DFT results

We ran DD-r2SCANH with spin-orbit coupling on strontium sulfite (SrSO3) in R3m and found that its calculated bandgap energy is 6.16 eV.
We ran PBEsol+U+V on β-manganese dioxide in P42/mnm (element: Mn) and found that its mean linear-response U is 7.71 eV, its mean extended Hubbard parameter V for metal–ligand pairs (linear response) is 1.44 eV and its d character of the VBM (PBEsol+U+V) is 0.0 %.
When potassium lanthanum tungstate (KLaW2O8) in I-4 is calculated with r²SCAN, the enthalpy of formation is -2.76 eV atom⁻¹.
When cesium dicyanamide (CsC2N3) in Imm2 is calculated with r²SCAN, the ρ is 2.25 g/cm^3, the energy relative to competing phases is 152 meV atom⁻¹ and the cohesive energy per atom is 5.14 eV atom⁻¹.
When Ba(O2)3 in C2/c is calculated with r²SCAN, the enthalpy of formation is -0.83 eV atom⁻¹.
We ran r2SCAN+U on MnFeF5 in C2/c and found that its largest atomic magnetic moment is 4.13 Bohr magnetons, its saturation magnetization is 0.00 T and its energy change from FM to the most stable non-FM ordering is -83 meV per magnetic atom.
When Cs2MgFeO4 in I-4 is calculated with r2SCAN+U, the magnetic moment per atom is 0.00 μB per atom.
We ran GGA-PBE on Ti2NiRuSb2 in I-42d and found that its ρ is 7.48 g/cm^3, its energy relative to competing phases is -89 meV atom⁻¹ and its cohesive energy per atom is 5.18 eV atom⁻¹.
When CaIn2Te4 in I-4 is calculated with HSE, the calculated bandgap energy is 2.24 eV.
When NaCaNi2F7 in Imma is calculated with a study of an altermagnet's splitting in HSE06 (with r2SCAN+U's k-mesh correction) (remark: from a coarse k-mesh), the HSE06 mean altermagnetic band splitting is 0.035 eV.
We ran r2SCAN+rVV10 on Rb2Tl8S5 in C2 and found that its calculated bandgap energy is 0.93 eV.
We ran r2SCAN+rVV10 on potassium tetrachlorochromate(II) (K2CrCl4) in P21/c and found that its calculated bandgap energy is 1.74 eV.
We ran r²SCAN on Y2Cu2In in P4/mbm and found that its volume per atom is 21.1 Å^3/atom.
We ran r²SCAN on Ba2TaO3(BO3) in Cmc21 and found that its ρ is 6.21 g/cm^3, its energy relative to competing phases is 27 meV atom⁻¹ and its cohesive energy per atom is 6.66 eV atom⁻¹.
We ran r2SCAN+rVV10 on CsNa2Bi in Fm-3m and found that its enthalpy of formation is -0.49 eV atom⁻¹.
We ran r2SCAN+U on CoMnF4 in C2/m and found that its largest atomic magnetic moment is 4.23 Bohr magnetons, its saturation magnetization is 0.80 T and its energy change from FM to the most stable non-FM ordering is -15 meV per magnetic atom.
When sodium metasilicate (Na2SiO3) in Cmc21 (spin-unpolarized) is calculated with HSE, the calculated bandgap energy is 5.69 eV.
When PdPtAu2 in R-3m is calculated with r²SCAN, the shear modulus μ is 48 GPa and the tensile modulus is 132 GPa.
When LiCo2FeS4 in Pc is calculated with r²SCAN, the largest atomic magnetic moment is 3.44 Bohr magnetons and the saturation magnetization is 0.08 T.
We ran r2SCAN+rVV10 on CsNaSr2Cl6 in Pmn21 and found that its ρ is 2.91 g/cm^3 and its cohesive energy per atom is 3.97 eV atom⁻¹.
We ran r²SCAN on TmHf4Ni5 in Amm2 and found that its ρ is 11.91 g/cm^3, its energy relative to competing phases is 25 meV atom⁻¹ and its DOS at E_F is 0.50 per eV per atom.
We ran GGA-PBE on beryllium phosphorus nitride (BeP2N4) in P21/m and found that its shear modulus μ is 121 GPa and its tensile modulus is 300 GPa.
We ran r²SCAN on molybdenum iron boride (Mo2FeB2) in P4/mbm and found that its enthalpy of formation is -0.45 eV atom⁻¹.
When Cu4ZnFeGe2S8 in Amm2 is calculated with r²SCAN, the largest atomic magnetic moment is 3.20 Bohr magnetons, the saturation magnetization is 0.00 T and the energy change from FM to the most stable non-FM ordering is -9 meV per magnetic atom.